When Hf substituting for Y in YB6 (Pm-3m) (1 in 8) is calculated with PBE, the density of states within about 0.4 eV of the Fermi level is 0.124 states/eV per atom.
When a niobium atom occupying a chromium lattice site in hexagonal titanium chromium phosphide (TiCrP) (#189) (1 out of 9) is calculated with r²SCAN, the density of states within about 0.4 eV of the Fermi level is 0.645 states/eV per atom.
We ran PBEsol on a neutral niobium vacancy in orthorhombic niobium titanium silicide (NbTi3Si4) (#47) (32-atom host supercell) and found that its density of states within about 0.4 eV of the Fermi level is 0.646 states/eV per atom.
When L12 Ni3Pt (Pm-3m) is calculated with PBE, the density of states within about 0.4 eV of the Fermi level is 1.467 states/eV per atom, the spin polarisation near the Fermi level is -52.48 % and the largest spin moment on one atom is 0.710 μB.